formula, symmetry, functional, remark, ΔEf [eV atom⁻¹]
Al₂SeS, P2/m, hybrid DFT (HSE06), -, -0.85
Al₃InSb₂As₂, Amm2, DFT-PBEsol, -, -0.20
Y₂BaO₄, Cmcm, SCAN+rVV10, doubtful: it includes the strain energy of another functional's geometry, -3.69
Ga2BN2Sb, Cm, hybrid DFT (HSE06), -, -0.18
NiSiP₂, P-4m2, r2SCAN-L, -, -0.30
MgGeN2, R-3m, PET-MAD-S 1.6 (machine-learned potential), -, -0.05
Cd₃PbSeTe₃, Pmm2, r2SCAN+rVV10, -, -0.46
Ti3RhAl3Sn2, P-62m, DFT (r2SCAN), -, -0.41
BiSeBr, P2₁/m, r2SCAN+D3(BJ)-ATM, -, -0.71
PbGa₂HgCl₄, C2/m, r2SCAN+SOC, doubtful: it includes the strain energy of another functional's geometry, -0.81
V₂ZrC, P6₃/mmc, DFT (r2SCAN), -, -0.29
Sn₂Si₃Ge₅, R3m, SCAN+rVV10, doubtful: it includes the strain energy of another functional's geometry, 0.10